Calculated properties

Calculations on a neutral selenium vacancy defect in tetragonal UOSe [P4/nmm] (24-atom supercell) with PBEsol (remark: doubtful) yield a DOS within ~0.4 eV of EF of 1.799 states/eV per atom and a degree of spin polarisation around EF of 92.68 %.

Calculations on the (100) surface of SnSe3 [P21/m] (11.1 Å film) with PBEsol yield a conduction band minimum below the vacuum level of 4.47 eV.

With PBEsol, we obtain for the (010) surface of CdHg4S5 [Cm] (6.2 Å film) a conduction band minimum below the vacuum level of 4.58 eV.

With HSE06+D3(BJ), we obtain for a sheet of HfSeTe [Cm] (2 layers) a calculated lowest direct bandgap of 0.441 eV.